ZnGeP2 (space group P-4m2), S substituting for P, 1 in 16 | r2SCAN (remark: doubtful: it includes the strain energy of another functional's geometry) | ΔE_sub: 0.15 eV
YSc3AlN5 (space group Cm), magnesium-for-scandium substitution (site 3 of 3), 1-in-9 replacement | MACE-MPA-0 (machine-learned potential) | ΔE_sub: 2.45 eV
SrTiO3 (space group R3m), iron-for-titanium substitution, 1-in-7 replacement | revPBE (remark: doubtful: it includes the strain energy of another functional's geometry) | ΔE_sub: 6.39 eV
ordered W0.75Mo0.25Si2 (space group Pmmm), germanium-for-silicon substitution (next to 5 Si and 5 W), 1-in-16 replacement | rev-vdW-DF2 (remark: doubtful: it includes the strain energy of another functional's geometry) | ΔE_sub: 0.84 eV
Ti4VCrC4 (space group P-1), B substituting for C (next to 2 Cr, 3 Ti and 1 V), 1 in 12 | LDA | ΔE_sub: 0.70 eV
ThReB4 (space group Cmmm), tungsten-for-rhenium substitution, 1-in-4 replacement | PBEsol | ΔE_sub: 0.17 eV
zinc-blende CdSe (space group F-43m), Mn substituting for Cd, 1 in 16 | PBEsol | ΔE_sub: 0.60 eV
SrZn2Sb2 (space group P-3m1), Mg substituting for Zn, 1 in 12 | PBE | ΔE_sub: -0.62 eV
ordered WS1.75Te0.25 (space group P3m1), phosphorus-for-sulfur substitution (site 2 of 7), 1-in-21 replacement | PBE (remark: doubtful: it includes the strain energy of another functional's geometry) | ΔE_sub: 1.54 eV
ordered BeZn2S1.5Se1.5 (space group P1), phosphorus-for-sulfur substitution (site 1 of 3), 1-in-9 replacement | PBEsol | ΔE_sub: 2.39 eV
TiAl3 (space group C2/m), tantalum-for-titanium substitution, 1-in-8 replacement | MACE-MPA-0 (machine-learned potential) | ΔE_sub: 0.54 eV
Al3B5N8 (space group Cm), S substituting for N (site 4 of 6), 1 in 16 | r2SCAN (remark: doubtful: it includes the strain energy of another functional's geometry) | ΔE_sub: 5.57 eV